DFT results

Calculations on Pd on Zn's site in wurtzite ZnO [P63mc] (charge -1, spin 1/2, about Cs symmetry, nucleus: Zn with 4 O at 1.97 to 1.98 Å, 5.05 Å from the atom with the most spin) with PBEsol on HSE06 geometries yield a ⁶⁷Zn quadrupolar coupling constant CQ of 1.39 MHz and a spin density integrated over the atom's Voronoi cell of 0.004 electrons.